Calculated properties

PdPt2Sb2 (R-3m), Si substituting for Sb, 1 in 14; MS1 (remark: doubtful: it includes the strain energy of another functional's geometry); substitutional energy: 0.15 eV
BaH4O2Br2 (C2/c), N substituting for O, 1 in 16; r²SCAN; substitutional energy: 4.34 eV
Sc2FeSiGe (Imm2); r²SCAN; V/N: 16.4 Å3/atom
Al2SiSe (I-42d); DFT-LDA; hole effective mass (harmonic mean over directions): 0.554 m0